First-principles data

The reaction O-H* + O-GaEt2* → (O)2GaEt* + C2H6 (later ligand exchange; following O-H* + GaEt3 → O-GaEt2* + C2H6; the grafted Ga is bonded to one O and one OH of the surface) on amorphous SiO₂ surface with an OH density of 4.1 nm⁻² (A = 1.45 nm² per surface cell) was studied in transition-state theory on RPBE//r2SCAN+rVV10 (remark: r2SCAN+rVV10 missed its lab check on barriers; one patch of a glass that a learned potential made), where its log10 of the rate constant of crossing the barrier in s⁻¹ (100 °C) equals -1.6, its log10 of the rate constant of crossing the barrier in s⁻¹ (200 °C) equals 1.3, its log10 of the rate constant of crossing the barrier in s⁻¹ (300 °C) equals 3.3 and its log10 of the rate constant of crossing the barrier in s⁻¹ (400 °C) equals 4.6.
The reaction SiH3* → SiH2* + H* (decomposition of an adsorbed fragment; the group's H moves to a surface Si atom that is three or more bonds from its site, and its Si atom bonds to a surface Ge atom that is bonded to its site) at the two atoms of one dimer (Si-SiH3 and Ge-H) on otherwise adsorbate-free Si(001)-(2×1) (A = 2.36 nm² per surface cell) was studied in transition-state theory on HSE06-D3(BJ)//r2SCAN+rVV10 (remark: r2SCAN+rVV10 missed its lab check on barriers; a bare dimer is flat rather than buckled in some state; a lower path may exist; a spin crossing wasn't calculated; a structure isn't fully relaxed; its electronic state is in doubt), where its log10 of the rate constant of crossing the barrier in s⁻¹ (400 °C) equals 4.9, its log10 of the rate constant of crossing the barrier in s⁻¹ (600 °C) equals 6.6, its log10 of the rate constant of crossing the barrier in s⁻¹ (800 °C) equals 7.7 and its log10 of the rate constant of crossing the barrier in s⁻¹ (1000 °C) equals 8.5.
The reaction Si2H5* + H* → SiH2* + SiH4(g) (elimination from an adsorbed fragment; the group's SiH3 leaves with the other site's H) at two neighbouring atoms of a step's edge (Si-Si2H5 and Si-H) on otherwise H-covered Si(001)-2×1 with unrebonded SB steps (4.73 nm² cell) was studied in transition-state theory on r2SCAN+rVV10 (remark: not checked against measurements), where its log10 of the rate constant of crossing the barrier in s⁻¹ (400 °C) equals -6.7, its log10 of the rate constant of crossing the barrier in s⁻¹ (600 °C) equals -2.1, its log10 of the rate constant of crossing the barrier in s⁻¹ (800 °C) equals 0.8 and its log10 of the rate constant of crossing the barrier in s⁻¹ (1000 °C) equals 2.8.